crystal, symmetry, case, theory, remark, result
fragmentation of a free InS molecule into the In⁻ anion and atomic sulfur upon electron capture, -, -, ωB97M-V//ωB97X-D3(BJ), not checked against measurements; an atom's spin-orbit lowering may be too small, 0 K thermochemical threshold energy 2.77 eV
"reactant complex (RC) for MoF6 + (CH3)2NNH2 → Mo(CH3N(CH3)NH)F5 + HF (protolysis, gas phase)", -, singlet spin state, PW6B95-D3(BJ)//ωB97X-D3(BJ), not checked against measurements, enthalpy at 298 K with respect to the infinitely separated reactants -72.3 kJ/mol
"Y,Ta-codoped polar orthorhombic HfO2 (Pca2₁) with 3.12% Y and 3.12% Ta on the cation sites", -, "stress-free, one Hf30YTaO64 SQS, homogeneous ferroelectric reversal, oxygen shifting across the cation planes via the Pbcm phase", HSE06 on r2SCAN+rVV10 geometries, not checked against measurements, ferroelectric switching barrier 195.1 meV per formula unit
"Sn-doped, O-deficient polar orthorhombic Pca2_1 Hf0.5Zr0.5O2 with Sn on 6.25% of cation sites and uncompensated vacancies on 3.12% of O sites", -, "σ = 0, Hf15Zr15Sn2O62 SQS (one configuration), homogeneous P reversal through P4_2/nmc", r2SCAN+rVV10, not checked against measurements; the tetragonal structure is distorted, "ferroelectric switching barrier 64.4 meV per formula unit; energy of the switched state relative to the initial state, with the dopant sites unchanged 59.5 meV per formula unit; switched charge density along c divided by two (Ps) 44.0 μC cm⁻²"
wurtzite GaN, P63mc, "As on N's site next to O on N's site, charge +1, atom: As with 4 Ga at 2.25 to 2.27 Å, part of the defect", HSE06 ΔSCF on r2SCAN geometries, such values missed their lab check, As 3d core-level shift with respect to As_Ga in the +2 charge state -4.68 eV
amorphous In-Ga-Zn oxide (In:Ga:Zn = 5:1:6), -, "O atom (bonded to 2 In and 1 Zn; to 2 In and 2 Zn without the defect; 1.61 Å from the defect) at interstitial H (charge +1; as a hydroxyl; nearest metals Zn at 2.4 Å, Zn at 2.4 Å, In at 2.5 Å, Zn at 2.8 Å and In at 2.9 Å)", LAK on r2SCAN geometries, such values missed their lab check; a learned potential made the glass, ¹⁷O QCC (C_Q) 2.97 MHz
dissociative ionization of gaseous VOCl into VCl + O⁺ + 2 e⁻ by electron impact, -, -, PBE0-D3(BJ)//ωB97X-D3(BJ), not checked against measurements, 0 K thermochemical threshold energy 20.04 eV
clean TiN(100), -, "surface Ti atom (bonded to 5 N, and to Br of the adsorbate; 0.1 Å below the adsorbate-free surface's top heavy atom; one of 4 alike) beside intact adsorbed HfBr4, at a coverage of 0.86/nm²", PBEsol ΔSCF on r2SCAN+rVV10 geometries, "its lab check passed, but had no case like this; its calibration, in a metal, may not carry over", Ti 2p3/2 core-level binding energy relative to EF (calibrated against one experimental peak) 454.77 eV
hcp Co, "P63/mmc, hexagonal", "B interstitial defect, in the lowest-energy configuration along its migration path", RPBE, -, solute local moment -0.1 Bohr magnetons; change in total magnetic moment due to the defect -1.7 Bohr magnetons
an isolated pair of neutral H and Mn atoms, -, "lowest electronic state found, spin-unrestricted", scalar-relativistic r2SCAN, -, mean-square total spin ⟨S²⟩ at a distance of 0.25 Å 6.02; mean-square total spin ⟨S²⟩ at a distance of 0.3 Å 6.02; mean-square total spin ⟨S²⟩ at a distance of 0.35 Å 6.02; mean-square total spin ⟨S²⟩ at a distance of 0.4 Å 6.02; mean-square total spin ⟨S²⟩ at a distance of 0.45 Å 6.02; mean-square total spin ⟨S²⟩ at a distance of 0.5 Å 6.02
"hydroxylated monoclinic HfO2(001), with 7.6 bridging OH per nm²", -, "reaction O-H* + AlMe3 → O-AlMe2* + CH4 (first ligand exchange), simulation cell of area 1.06 nm²", transition-state theory on r2SCAN+rVV10, this method missed its lab check on barriers, lg(k/s⁻¹) for passage over the barrier from the adsorbed state at 100 °C 8.2; lg(k/s⁻¹) for passage over the barrier from the adsorbed state at 200 °C 9.3; lg(k/s⁻¹) for passage over the barrier from the adsorbed state at 300 °C 10.1; lg(k/s⁻¹) for passage over the barrier from the adsorbed state at 400 °C 10.6
+2 charge state of the peroxide created when holes self-trap in amorphous Ga2O3, -, "on atoms within a few Å of an O site at the top of the valence band, originally bonded to Ga at 1.76 Å, Ga at 1.83 Å, Fermi level at the conduction band minimum, against the perfect film", HISS, "a learned potential made the glass; not checked against measurements, and a related check on crystals missed; one site in one model", energy required to form the defect in charge state +2 5.28 eV